the gas-phase dissociative electron attachment e⁻ + ZnEt(NCO) → ZnEt⁻ + NCO
functional: PBE0-D3(BJ)//ωB97X-D3(BJ)
remark: not checked against measurements
thermochemical threshold Eth(0 K): 3.77 eV

gaseous Pb(OH)⁺, singlet, cation of: hydroxolead
functional: ωB97X-D3(BJ)
harmonic vibrational wavenumber (mode 1 of 3, in increasing order): 284 cm^-1
harmonic vibrational wavenumber (mode 2 of 3, in increasing order): 686 cm^-1
harmonic vibrational wavenumber (mode 3 of 3, in increasing order): 3886 cm^-1

the second transition state in the aqueous cleavage of the P-O bond of PO(OH)2-OSi(OH)3 (a cluster model of phosphosilicate glass) by HF, 3 further explicit waters, etchant at 1 mol/L, associative path; at this point: P-O breaks and 2 H transfers
functional: B3LYP-D4/C-PCM
P-O bond distance (bond to the leaving group): 2.127 Å
absolute value of the imaginary frequency: 161 cm^-1

gas-phase reaction SnH3(vinyl) → SnH3 + vinyl
functional: PBE0-D3(BJ)
length of the Sn-C bond to the dissociating ligand before dissociation: 2.125 Å
Σ(Wiberg-Mayer bond orders) to the leaving ligand: 0.90
relaxed force constant of the bond that breaks: 230 N/m
atoms-in-molecules (AIM) charge on the leaving ligand in the reactant: -0.39 e
electronic dissociation energy to unrelaxed fragments: 338 kJ/mol

diamond (C), vacancy adjacent to the vacancy (VC–VC), charge +1, spin 1/2, about Cs symmetry, nucleus: C with 4 C at 1.54 to 1.56 Å, 2.43 Å from the atom with the most spin, mean of 2 alike, the higher in isotropic coupling's size of 2 such
functional: r2SCAN on HSE06 geometries
remark: may be spin-contaminated
atomic spin population (Voronoi partitioning): 0.023 electrons

tetragonal (P42/nmc) Hf0.5Zr0.5O2 with Si on 12.5% of the cation sites, stress-free, one quasi-random Hf14Zr14Si4O64 cell
functional: r2SCAN+rVV10
remark: this method missed its lab check; the tetragonal cell is distorted, and is tetragonal only on average
energy relative to the antipolar Pbca phase: -133.2 meV per formula unit

reduced-density amorphous InGaZnO4 (ρ = 4.75 g cm⁻³), H atom (neighbours In at 2.18 Å (which has 5 O); nearest O at 2.67 and 2.68 Å; H at 0.884 Å) at an O vacancy holding two H (charge +1; as H2; the missing O was bonded to 2 In, 1 Ga and 1 Zn; nearest metals Zn at 2.2 Å, Ga at 2.3 Å, In at 2.6 Å, In at 2.6 Å and Ga at 3.2 Å)
functional: HSE06 on r2SCAN geometries
remark: a learned potential made the glass; this form is never the stable one in HSE06
l = 0 component of the spin population in the atom's PAW augmentation sphere: 0.067 electrons

short-circuited Ag/PbZr0.5Ti0.5O3/Ag heterostructure (tetragonal P4mm film, all layers (001)-oriented), 17 cation planes thick, ending in PbO, ordered alloy, fcc Ag strained to fit the film, single domain
functional: RPBE on r2SCAN+rVV10 geometries
remark: not checked against measurements; an interface reacted
normal component of the electric field within the film (negative if directed against the polarisation): -1.1 MV/cm

Cu(111) slab, initially bare, with H surface coverage of 18.2 atoms per square nanometre, reaction H(g) → H(surface), lateral cell area of 0.66 nm²
functional: RPBE//r2SCAN+rVV10
remark: r2SCAN+rVV10 missed its lab check
ΔEr averaged over coverage from 0 to this value: -2.23 eV

gaseous ZnMeF, name: fluoro(methyl)zinc
functional: ωB97X-D3(BJ)
q_Hirshfeld(Zn): 0.57 e
Hirshfeld partial charge on the methyl (Me) ligand: -0.18 e
q_Hirshfeld(F): -0.39 e

reaction IrH(CO)(g) + e⁻ → IrH⁺(g) + CO(g) + 2e⁻
functional: B2GP-PLYP-D3(BJ)//ωB97X-D3(BJ)
remark: not checked against measurements; includes a large, rough spin-orbit shift
thermochemical threshold Eth(0 K): 11.50 eV

anatase-phase TiO2, (101)-oriented film under -0.5% biaxial strain, space group C2/m, axes of the ideal anatase cell
functional: r2SCAN+rVV10
remark: this method missed its lab check; r2SCAN+rVV10 missed a lab check of how strain shifts anatase's soft mode
soft-mode frequency along the a axis: 233 cm^-1
frequency of the b-polarised soft phonon: 251 cm^-1
wavenumber of the soft transverse optical phonon polarised along c: 344 cm^-1
relative contribution of the soft mode to the lattice dielectric constant along a: 0.83
fractional soft-mode contribution to ε_ion along b: 0.78
relative weight of the soft mode in the phonon part of the permittivity (E ∥ c): 1

gaseous MoO2Cl(OMe), name: chloro(methoxo)dioxomolybdenum
functional: ωB97M-V without VV10//ωB97X-D3(BJ)
molecular dipole moment: 3.51 D

InP(100)-(2×2), ending in P dimers with one H each, etch step *In + *PH + HF(g) + H2O(g) → *In-F + *PH-H + H2O(g) (HF splitting its H-F bond over In and PH, with H2O as the proton's relay), 1.39 nm² cell
functional: rev-vdW-DF2//r2SCAN+rVV10
remark: not checked against measurements
co-adsorption energy of both molecules before reaction (negative if bound): -0.97 eV
overall reaction energy, separated reactants to separated products: -0.52 eV
final-state energy before desorption, relative to the separated reactants: -0.97 eV
desorption energy of the product molecule: 0.45 eV

the gas-phase reaction LaCp3(SMe2) → LaCp3 + Me2S
functional: r2SCAN-D4//PBE0-D3(BJ)
remark: not checked against measurements
ΔH_diss(298 K) of the bond: 67.2 kJ/mol

NbAl3 (space group I4/mmm), O atoms dispersed at random in the lattice interstices, tetragonal D022, 12.0 defects for every 100 host lattice sites
functional: PBEsol
crystal density: 4.55 g/cc
volume change relative to the perfect crystal with the same number of lattice sites (uncertainty at least 0.5 percentage points): 5.5 %